Calculated properties

According to HSE06 ΔSCF on r2SCAN+rVV10 geometries, a Hf atom (in a molecule with no bond to the surface; bonded to 4 N) of intact adsorbed Hf(NEt2)4 on α-cristobalite SiO2(101) with 4.9 single silanols per nm² (coverage 0.61 per nm²) (remark: its lab check passed, but had no case like this; its calibration, in a metal, may not carry over; at best metastable, as a reacted form is lower; less sure for a transition metal in a compound) has a Hf 4f7/2 binding energy (referenced to the vacuum level of the adsorbate-free surface, calibrated to one measured line) of 20.66 eV. According to r2SCAN ΔSCF on r2SCAN+rVV10 geometries, a Hf atom (bonded to 4 Cl, and to 2 O of the surface) of intact adsorbed HfCl4 on non-crystalline InGaZnO4 carrying 6.9 OH per nm² of surface (surface coverage 0.86 nm⁻²) (remark: its lab check passed, but had no case like this; one small patch, and a learned potential made the glass; the surface is metastable, as it has a lower form; its calibration, in a metal, may not carry over; a bond of the surface opens; less sure for a transition metal in a compound) has a Hf 4f7/2 binding energy (referenced to the vacuum level of the adsorbate-free surface, calibrated to one measured line) of 21.28 eV. According to PBEsol ΔSCF on r2SCAN+rVV10 geometries, a Hf atom (in C8H25HfN4; bonded to 4 N, and to 2 O of the surface) of reacted Hf(NMe2)4 (turned into C8H25HfN4 (with H from the slab, on Hf and O)) on non-crystalline HfO2 carrying 6.7 OH per nm² of surface (surface coverage 0.84 nm⁻²) (remark: its lab check passed, but had no case like this; one small patch, and a learned potential made the glass; its calibration, in a metal, may not carry over; other products may be lower; less sure for a transition metal in a compound) has a Hf 4f7/2 binding energy (referenced to the vacuum level of the adsorbate-free surface, calibrated to one measured line) of 20.19 eV. According to PBEsol ΔSCF on r2SCAN+rVV10 geometries, a Hf atom (bonded to 3 N and 5 C, and to 2 O of the surface) of intact adsorbed HfCp(NMe2)3 on Mo(110), with half a layer of O in threefold hollows (2×1) (coverage 0.89 per nm²) (remark: its lab check passed, but had no case like this; its calibration, in a metal, may not carry over; at best metastable, as a reacted form is lower; less sure for a transition metal in a compound) has a Hf 4f7/2 core-level binding energy (CLBE, Fermi-level reference, aligned to one measured peak) of 16.05 eV. At the r2SCAN ΔSCF on r2SCAN+rVV10 geometries level, a Hf atom (bonded to 4 O) of gaseous tetramethoxohafnium (Hf(OMe)4) (isolated gas-phase molecule) (remark: its lab check passed, but lacked some of these elements; its calibration, in a metal, may not carry over; less sure for a transition metal in a compound) shows a Hf 4f7/2 CEBE (vs. vacuum, calibrated to one measured line) of 21.53 eV. According to RPBE ΔSCF on r2SCAN+rVV10 geometries, a Hf atom (in Cl3Hf; bonded to 3 Cl, and to 3 Ir of the surface) of the adsorbed product of the step HfCl4 → HfCl3* + Cl* on bare Ir(111) (coverage 0.98 per nm²) (remark: its lab check passed, but had no case like this; its calibration, in a metal, may not carry over; the product may have lower forms; less sure for a transition metal in a compound) has a Hf 4f7/2 core-level binding energy (CLBE, Fermi-level reference, aligned to one measured peak) of 15.49 eV. According to r2SCAN ΔSCF on r2SCAN+rVV10 geometries, a Hf atom (bonded to 4 Cl, and to Al of the surface) of intact adsorbed HfCl4 on clean (110)-oriented RuAl surface (surface coverage 1.00 nm⁻²) (remark: its lab check passed, but had no case like this; its calibration, in a metal, may not carry over; at best metastable, as a reacted form is lower; less sure for a transition metal in a compound) has a Hf 4f7/2 core-level binding energy (CLBE, Fermi-level reference, aligned to one measured peak) of 15.60 eV. According to r2SCAN ΔSCF on r2SCAN+rVV10 geometries, a Hf atom (bonded to 4 Cl, and to 2 O of the surface) of intact adsorbed HfCl4 on OH/H-terminated AlN(10-10) (one OH on each top-layer Al, one H on each top-layer N) (surface coverage 1.08 nm⁻²) (remark: its lab check passed, but had no case like this; the surface is metastable, as it has a lower form; its calibration, in a metal, may not carry over; less sure for a transition metal in a compound) has a Hf 4f7/2 binding energy (referenced to the vacuum level of the adsorbate-free surface, calibrated to one measured line) of 21.95 eV. At the r2SCAN ΔSCF on r2SCAN+rVV10 geometries level, a Hf atom (in C9H24HfN3; bonded to 3 N, and to Ge of the surface) of the adsorbed product of the step Ge-H* + Hf(NEtMe)4 → Ge-Hf(NEtMe)3* + HNEtMe on germanium (100) surface in the 2×1 reconstruction with one hydrogen atom bonded to each dimer atom (surface coverage 0.78 nm⁻²) (remark: its lab check passed, but had no case like this; its calibration, in a metal, may not carry over; the product may have lower forms; less sure for a transition metal in a compound) shows a Hf 4f7/2 binding energy (referenced to the vacuum level of the adsorbate-free surface, calibrated to one measured line) of 19.98 eV. According to r2SCAN ΔSCF on r2SCAN+rVV10 geometries, a Hf atom (in C9H24HfN3; bonded to 3 N, and to 2 O of the surface) of the adsorbed product of the step Hf(NEtMe)4 → Hf(NEtMe)3* + NEtMe* on bare w-ZnO(10-10) (surface coverage 0.75 nm⁻²) (remark: its lab check passed, but had no case like this; its calibration, in a metal, may not carry over; the product may have lower forms; less sure for a transition metal in a compound) has a Hf 4f7/2 binding energy (referenced to the vacuum level of the adsorbate-free surface, calibrated to one measured line) of 21.19 eV. At the r2SCAN ΔSCF on r2SCAN+rVV10 geometries level, a Hf atom (in C6H18HfN3; bonded to 3 N, and to 2 As of the surface) of the adsorbed product of the step Hf(NMe2)4 → Hf(NMe2)3* + NMe2* on clean (110)-oriented GaAs surface (surface coverage 0.74 nm⁻²) (remark: its lab check passed, but had no case like this; its calibration, in a metal, may not carry over; the product may have lower forms; less sure, as electrons probably drifted into a level that the hole pulls down; less sure for a transition metal in a compound) shows a Hf 4f7/2 binding energy (referenced to the vacuum level of the adsorbate-free surface, calibrated to one measured line) of 20.87 eV. According to PBEsol ΔSCF on r2SCAN+rVV10 geometries, a Hf atom (in ClHf; bonded to Cl, and to 3 O of the surface) of the adsorbed product of the step O-H* + (O)2HfCl2* → (O)3HfCl* + HCl (earlier: HfCl4 binds at O-H and loses Cl as HCl, then the grafted group loses Cl as HCl to another O-H) on hydroxylated α-Al2O3(0001), with 15.3 bridging OH per nm² (coverage 0.73 per nm²) (remark: its lab check passed, but had no case like this; its calibration, in a metal, may not carry over; the product may have lower forms; less sure for a transition metal in a compound) has a Hf 4f7/2 binding energy (referenced to the vacuum level of the adsorbate-free surface, calibrated to one measured line) of 19.86 eV.